GGA-PBEsol gives Ba1 Ca1 O6 Ti2 [P4/mmm] (biaxially strained by +1% in the (001) plane) an E_strained − E_unstrained of 2.769 meV/atom and a half-trace of the in-plane stress tensor (compression negative) of 3.650 GPa.
PET-OMAD-S (machine-learned potential) predicts that Hf1 Si4 Ti2 W1 [Pm] (+2% [010] uniaxial strain, lateral dimensions fixed) has an E_strained − E_unstrained of 4.922 meV/atom and a longitudinal stress in uniaxial tension (+) or compression (−) of 4.920 GPa.
rigid-ion Morse (force field) predicts that Ge1 O8 Si2 Sn1 [Pmmm] ([010] axis strained uniaxially by +1%) has an E_strained − E_unstrained of 0.957 meV/atom and a longitudinal stress in uniaxial tension (+) or compression (−) of 3.196 GPa.
rev-vdW-DF2 predicts that beta-Pb3P2O8 [R-3m] (biaxially strained by +1% in the (11-20) plane) has an E_strained − E_unstrained of 0.393 meV/atom and a half-trace of the in-plane stress tensor (compression negative) of 0.725 GPa.
SevenNet-0 (machine-learned potential) gives O4 Pt1 Rh1 [Pmmm] (biaxially strained by +2.4% in the (001) plane) an E_strained − E_unstrained of 20.45 meV/atom and a half-trace of the in-plane stress tensor (compression negative) of 11.91 GPa.
GGA-PBEsol predicts that Ba2 Nb1 O6 Sc1 [P4/mmm] (+4.5% (001) biaxial strain, out-of-plane dimension fixed) has an E_strained − E_unstrained of 59.31 meV/atom and a half-trace of the in-plane stress tensor (compression negative) of 13.80 GPa.
GFN1-xTB (tight binding) gives a 2D sheet of tungsten disulphide (WS2) (biaxially strained in plane by +3%) an E_strained − E_unstrained of 19.49 meV/atom and a mean in-plane 2D stress (positive = tensile) of 3.109 N/m.
GGA-PBEsol predicts that In1 N7 Sc3 Y3 [R3m] (biaxially strained by +0.75% in the (0001) plane) has an E_strained − E_unstrained of 1.792 meV/atom and a half-trace of the in-plane stress tensor (compression negative) of 3.031 GPa.
SevenNet-l3i5 (machine-learned potential) predicts that Al1 Ga2 P3 [I-4m2] (biaxially strained by +1% in the (001) plane) has an E_strained − E_unstrained of 1.387 meV/atom and a half-trace of the in-plane stress tensor (compression negative) of 1.060 GPa.
GFN1-xTB (tight binding) gives Co2 Ni1 Si6 [Immm] ([001] axis strained uniaxially by +0.5%) an E_strained − E_unstrained of 0.100 meV/atom and a longitudinal stress in uniaxial tension (+) or compression (−) of 0.515 GPa.
EAM (force field) gives Co4 Fe1 Pt3 [I4/mmm] (biaxially strained by +3% in the (001) plane) an E_strained − E_unstrained of 4.520 meV/atom and a half-trace of the in-plane stress tensor (compression negative) of 1.525 GPa.
PET-OMAD-S (machine-learned potential) gives a 2D sheet of Cu1 I2 O2 Sr2 (biaxially strained in plane by -0.5%) an E_strained − E_unstrained of 0.488 meV/atom and a mean in-plane 2D stress (positive = tensile) of -0.696 N/m.
revPBE gives Laves phase RbBi2 (+2% (001) biaxial strain, out-of-plane dimension fixed) an E_strained − E_unstrained of 5.562 meV/atom and a half-trace of the in-plane stress tensor (compression negative) of 1.062 GPa.
MACE-MPA-0+D3(BJ) (machine-learned potential) predicts that ordered Sb2S1.5Te1.5 [C2/m] (+2% (001) biaxial strain, out-of-plane dimension fixed) has an E_strained − E_unstrained of 4.048 meV/atom and a half-trace of the in-plane stress tensor (compression negative) of 1.040 GPa.
PET-OMat-S (machine-learned potential) gives ordered GaP0.5As0.5 [Pmn21] (biaxially strained by +2% in the (001) plane) an E_strained − E_unstrained of 5.958 meV/atom and a half-trace of the in-plane stress tensor (compression negative) of 2.097 GPa.
GGA-PBEsol gives Na9Ga4 [Cmcm] (+3% biaxial strain in the (001) plane) an E_strained − E_unstrained of 6.201 meV/atom and a half-trace of the in-plane stress tensor (compression negative) of 1.191 GPa.
PBE+D3(BJ) gives Mo1 S1 Se1 [P-6m2] (biaxially strained by -0.75% in the (0001) plane) an E_strained − E_unstrained of 1.831 meV/atom and a half-trace of the in-plane stress tensor (compression negative) of -1.936 GPa.
r²SCAN gives hexaboron monoxide (B6O) [R-3m] ([0001] axis strained uniaxially by -1.5%) an E_strained − E_unstrained of 2.591 meV/atom and a longitudinal stress in uniaxial tension (+) or compression (−) of -7.336 GPa.
GFN1-xTB (tight binding) gives Al1 B3 N3 P1 [Cm] (biaxially strained by +1% in the (001) plane) an E_strained − E_unstrained of 1.941 meV/atom and a half-trace of the in-plane stress tensor (compression negative) of 2.971 GPa.
GGA-PBEsol gives R8 elemental silicon (+2% (0001) biaxial strain, out-of-plane dimension fixed) an E_strained − E_unstrained of 9.866 meV/atom and a half-trace of the in-plane stress tensor (compression negative) of 4.149 GPa.
GGA-PBEsol gives CdO [Fm-3m] (+0.8% uniaxial strain along [110]) an E_strained − E_unstrained of 0.315 meV/atom and a longitudinal stress in uniaxial tension (+) or compression (−) of 0.971 GPa.
GGA-PBE predicts that In9 Lu2 Sc1 [P-3m1] (biaxially strained by -1.6% in the (11-20) plane) (remark: doubtful) has an E_strained − E_unstrained of 4.132 meV/atom.
GGA-PBEsol predicts that In1 Mo3 Se3 [P63/m] (biaxially strained by -2% in the (0001) plane) has an E_strained − E_unstrained of 3.645 meV/atom and a half-trace of the in-plane stress tensor (compression negative) of -1.216 GPa.
PET-MAD-S 1.6 (machine-learned potential) gives caesium magnesium fluoride (CsMgF3) [Pm-3m] (biaxially strained by +2.4% in the (001) plane) an E_strained − E_unstrained of 5.600 meV/atom and a half-trace of the in-plane stress tensor (compression negative) of 2.398 GPa.
PET-OMat-S (machine-learned potential) predicts that a 2D sheet of Nb1 Sb1 Te4 (uniaxially strained in-plane by +3%, normal to a shortest lattice vector, remaining dimensions unchanged) has an E_strained − E_unstrained of 2.956 meV/atom and a uniaxial membrane stress (negative in compression) of 0.713 N/m.
CHGNet 0.3.0 (machine-learned potential) gives naquite (iron monosilicide) (+1% (111) biaxial strain, out-of-plane dimension fixed) an E_strained − E_unstrained of 1.350 meV/atom and a half-trace of the in-plane stress tensor (compression negative) of 1.966 GPa.
GGA-PBEsol predicts that ordered Mg0.5Zn0.5O [R3m] (biaxially strained by +1.2% in the (0001) plane) has an E_strained − E_unstrained of 2.671 meV/atom and a half-trace of the in-plane stress tensor (compression negative) of 2.972 GPa.
GGA-PBE gives Hf2 O8 Ti1 Zr1 [P-42m] ([100] axis strained uniaxially by +0.8%) an E_strained − E_unstrained of 0.590 meV/atom and a longitudinal stress in uniaxial tension (+) or compression (−) of 2.126 GPa.
MACE-MPA-0 (machine-learned potential) gives rhombohedral BiFeO3 [R3c] (+1.5% biaxial strain in the (0001) plane, other dimensions held) an E_strained − E_unstrained of 5.610 meV/atom and a half-trace of the in-plane stress tensor (compression negative) of 4.399 GPa.
GGA-PBEsol gives O6 Pb1 Sr1 Ti2 [I-42m] (+4.5% (001) biaxial strain, out-of-plane dimension fixed) an E_strained − E_unstrained of 54.61 meV/atom and a half-trace of the in-plane stress tensor (compression negative) of 15.05 GPa.
GGA-PBE predicts that ScGaAl2O6 [R3] (+1.5% biaxial strain in the (0001) plane) has an E_strained − E_unstrained of 5.749 meV/atom and a half-trace of the in-plane stress tensor (compression negative) of 6.407 GPa.
DFT-LDA gives rutile SnO2 [P42/mnm] (+3% uniaxial strain along [001]) an E_strained − E_unstrained of 10.04 meV/atom and a longitudinal stress in uniaxial tension (+) or compression (−) of 8.985 GPa.